First-principles data

the gas-phase reaction Si(nPr)(OMe)3 + H2O → Si(OH)(OMe)3 + C3H8; transition-state theory on ωB97M-V//PBE0-D3(BJ) (remark: not checked against measurements; the barrier from the reactants' complex may be much higher); log10 of the rate per molecule in s⁻¹ under 100 Pa of the co-reactant (200 °C) -17.5; log10 of the rate per molecule in s⁻¹ under 100 Pa of the co-reactant (300 °C) -14.2; log10 of the rate per molecule in s⁻¹ under 100 Pa of the co-reactant (400 °C) -11.8
single-silanol-terminated (101) surface of α-cristobalite SiO2 with a hydroxyl density of 4.9 nm⁻², etch step (*O)3SiH + H2O(g) → (*O)3Si(OH) + H2(g) (H2O replacing H), simulation cell of 1.63 nm²; HSE06-D3(BJ)//r2SCAN+rVV10; calculated gap of the thin slab with its surface states (before the step) 7.73 eV; highest occupied level of the slab (before the step, relative to vacuum) -9.00 eV; lowest unoccupied level of the slab (before the step, relative to vacuum) -1.27 eV; calculated gap of the thin slab with its surface states (at the transition state) 7.05 eV; calculated gap of the thin slab with its surface states (after the step, with any gaseous product gone) 7.75 eV; highest occupied level of the slab (after the step, with any gaseous product gone, relative to vacuum) -9.19 eV
CH3C(CH2)O* → CH2C(CH2)O* + H* on Ru(10-15); r2SCAN+rVV10//rev-vdW-DF2 (remark: the same calculation in rev-vdW-DF2 missed its lab check); activation barrier from the adsorbed reactant 0.39 eV
reaction Ir(CH2CHCHCH2)Cp(g) + 1/2 H2(g) → Ir(s) + CpH(g) + CH2CHCHCH2(g); CCSD(T) with measured sublimation enthalpies; reaction enthalpy at 298 K -0.05 eV
gas-phase dissociative electron attachment e⁻ + HfF4(OMe2) → HfF4⁻ + Me2O; B2GP-PLYP-D3(BJ)//ωB97X-D3(BJ) (remark: not checked against measurements); thermochemical threshold energy at 0 K 0.58 eV
clean, distorted cubic TaN(100) surface, surface Ta atom (bonded to 5 N, and to Si of the adsorbate; 0.6 Å below the adsorbate-free surface's top heavy atom) beside reacted SiH2I2 (split into H2ISi (on Ta) and I (on Ta)), surface coverage 0.65 nm⁻²; r2SCAN+rVV10 (remark: the thin slab distorts; the surface is metastable, as it has a lower form; other products may be lower); shortest bond length Ta-N 2.16 Å; longest bond length Ta-N 2.30 Å; bond length Ta-Si (to the adsorbate) 2.64 Å
orthorhombic Pca2₁ HfO2, lattice-matched to the polar phase's (011) plane under +1% biaxial strain, in its own preferred orientation by energy; PBEsol (remark: not checked against measurements); energy relative to the polar Pca21 film 0.0 meV per formula unit
reaction MoCp2Cl2* + Al* → MoCp2Cl* + AlCl* on Mo(110); RPBE//rev-vdW-DF2 (remark: further bonds break past the saddle); activation barrier from the separately adsorbed reactants 0.32 eV
amorphous In-Ga-Zn-O (In:Ga:Zn = 2:3:1), O atom (bonded to 2 Ga and 1 Zn; 3.73 Å from the defect) at interstitial H (charge +1; as a hydroxyl; nearest metals Ga at 2.4 Å, Ga at 2.7 Å, In at 2.7 Å, Zn at 2.8 Å and Ga at 2.9 Å); r2SCAN (remark: such values missed their lab check; a learned potential made the glass); quadrupole coupling C_Q of ¹⁷O 5.01 MHz; field-gradient asymmetry η 0.54
self-trapped holes (a peroxide at charge +2) in amorphous In-Ga-Zn oxide (In:Ga:Zn = 1:4:1), on atoms within a few Å of an O site at the top of the valence band, originally bonded to Ga at 1.82 Å, Zn at 2.00 Å, In at 2.12 Å; DD-PBE0 (remark: a learned potential made the glass; not checked against measurements, and a related check on crystals missed; a single hole may be bound too weakly; one site in one model); effective correlation energy U -0.19 eV
pristine α-Al2O3(0001), F atom (bonded to C, and to Al of the surface) of intact adsorbed octafluorocyclobutane, surface coverage 0.73 nm⁻²; r2SCAN+rVV10; bond length F-C 1.38 Å; bond length F-Al (to the surface) 2.06 Å; height above the adsorbate-free surface's top heavy atom 2.2 Å
aqueous [VO(C2O4)(OH)(H2O)2] complex, distorted octahedral, singlet, ligand bound by 2 carboxyl O; ligand, in any protonation state: oxalate; B3LYP-D4/C-PCM with no outer waters; shortest bond length from V to the ligand's carboxyl O 1.924 Å; longest bond length from V to the ligand's carboxyl O 1.973 Å; bond length from V to oxo 1.568 Å; bond length from V to hydroxide 1.774 Å; shortest bond length from V to water 2.056 Å; longest bond length from V to water 2.318 Å
gas-phase electron-impact dissociative ionization e + RuHF → RuH⁺ + F + 2e; r2SCAN-D4//ωB97X-D3(BJ) (remark: not checked against measurements; a ground state's spin is unsure); thermochemical threshold energy at 0 K 12.86 eV
La-Cu compound LaCu2 [#191]; HSE06 (remark: not checked against measurements); ballistic conductance per area (across the (0001) plane) 0.489 ×10¹⁵ S/m²; ballistic conductance per area (across the (10-10) plane) 0.686 ×10¹⁵ S/m²; ballistic conductance per area (across the (11-20) plane) 0.710 ×10¹⁵ S/m²; ballistic conductance per area (across the (10-11) plane) 0.639 ×10¹⁵ S/m²; ballistic conductance per area (mean over all planes) 0.653 ×10¹⁵ S/m²
a rearranged form of amorphous InGaZnO4 with OH, after adsorbing 5.2 HF per nm², 1.16 nm² cell; r2SCAN+rVV10 (remark: a rebuilt layer, which a real surface needn't reach; one patch of a glass that a learned potential made); shift of the vacuum level from the unmodified surface (against the potential deep in the slab) 0.82 eV
free-standing (0001) film of 6 cation layers cut from layered hexagonal (P63/mmc) GaN, clean slab, indexed to a 3.3 × 3.3 × 4.7 Å bulk cell; HSE06 on r2SCAN+rVV10 geometries (remark: not checked against measurements; the k-mesh can miss a band edge); ionisation energy (mean of both faces) 5.67 eV; electron affinity (mean of both faces) 2.75 eV; calculated band gap (counting any surface states) 2.92 eV
anatase TiO2 (101) (bulk I41/amd, free-standing slab, 4 cation layers), 2×1 slab model with a 39 Å² cross section, 5 H2O added to each of its two faces; r2SCAN+rVV10 (remark: this method missed its lab check); surface energy (mean of both faces, relative to the crystal and free H2O at 0 K) -1.02 J/m²; energy change from the bare film (per H2O taken up, negative if favorable) -0.899 eV
isolated slab with 8 metal-atom layers built from bulk P42/nmc Hf0.5Zr0.5O2 in the (112) orientation, hkl relative to a 3.6 Å × 3.6 Å × 5.2 Å cell, alternating Hf and Zr cation planes, each surface covered with 3 HCl per 37 Å² cell; LDA on r2SCAN+rVV10 geometries (remark: not checked against measurements; it may have no barrier to the lower form; only metastable); surface energy (mean of both faces, relative to the crystal and free HCl at 0 K) -0.58 J/m²; energy relative to the bulk monoclinic (P21/c) phase and free HCl at 0 K -82.5 meV per cation
the gas-phase dissociative electron attachment e⁻ + 1-C4H8 → C2H5⁻ + C2H3, parent molecule: 1-butene; CCSD(T)//ωB97X-D3(BJ) (remark: not checked against measurements); thermochemical threshold energy at 0 K 4.44 eV
CsCl-type RhAl with a Σ3 (22-1)/(001)[1-10] asymmetric tilt grain boundary; PBEsol (remark: not checked against measurements); work of separation 3.77 J/m²
Mg-Pd compound Mg3Pd [#194], cell and coordinates from the r²SCAN meta-GGA; PBEsol + Boltzmann transport with a constant mean free path (remark: not checked against measurements); transverse orbital magnetoresistance Δρ/ρ (averaged over three axes, with field times mean free path at 100 T nm) 2.7 %; transverse orbital magnetoresistance Δρ/ρ (averaged over three axes, with field times mean free path at 1000 T nm) 46 %; longitudinal orbital magnetoresistance Δρ/ρ (averaged over three axes, with field times mean free path at 100 T nm) 1.5 %; longitudinal orbital magnetoresistance Δρ/ρ (averaged over three axes, with field times mean free path at 1000 T nm) 24 %
4H-SiC [P63mc], Cl on C's site next to N on C's site, 4H polytype, charge 0, on the C site with 4 Si at 1.88 to 1.90 Å; r2SCAN (remark: such values missed their lab check); initial-state C 1s binding-energy shift from the perfect crystal (one atom 2.6 Å from the defect's centre) 0.23 eV; initial-state C 1s binding-energy shift from the perfect crystal (one atom 2.7 Å from the defect's centre) 0.35 eV; initial-state C 1s binding-energy shift from the perfect crystal (one atom 3.2 Å from the defect's centre) 0.48 eV; initial-state C 1s binding-energy shift from the perfect crystal (one atom 3.4 Å from the defect's centre, the lower in value of 2 sorts there) 0.08 eV; initial-state C 1s binding-energy shift from the perfect crystal (one atom 3.4 Å from the defect's centre, the higher in value of 2 sorts there) 0.40 eV; initial-state C 1s binding-energy shift from the perfect crystal (one atom 3.5 Å from the defect's centre) 0.31 eV
gas-phase reaction HfH4 + H2S → HfH3(SH) + H2; r2SCAN-D4//PBE0-D3(BJ) (remark: not checked against measurements; the reactants first form a complex; the barrier from the reactants' complex may be much higher); activation enthalpy at 298 K (one step, from separated reactants) -40.5 kJ/mol
[TaOF3(OH)2]²⁻ dianion in the aqueous phase, octahedral coordination, spin singlet; ωB97M-V/SMD//B3LYP-D4 with no outer waters; intrinsic atomic orbital charge on Ta 1.96 e; mean intrinsic atomic orbital charge per F ligand -0.66 e; intrinsic atomic orbital charge on the oxo ligand -0.92 e; mean intrinsic atomic orbital charge per hydroxide ligand -0.53 e; intrinsic atomic orbital charge on the most positive H 0.386 e